{"compound": "zinc silicate phase II", "method": "rigid-ion Morse (force field)", "total energy with respect to the Pbam structure [meV per atom]": -160.4}
{"compound": "inverse spinel Cd2SnO4", "space_group": "Imma", "method": "DFT (LDA)", "remark": "doubtful: it includes the strain energy of another functional's geometry", "total energy with respect to the Pbam structure [meV per atom]": 27.01}
{"compound": "Ta2O5", "space_group": "Pmmn", "method": "DFT (LDA)", "total energy with respect to the Pbam structure [meV per atom]": -133.2}
{"compound": "lead zirconate (PbZrO3)", "space_group": "Pnma", "method": "DFT (LDA)", "remark": "doubtful: it includes the strain energy of another functional's geometry", "total energy with respect to the Pbam structure [meV per atom]": 8.43}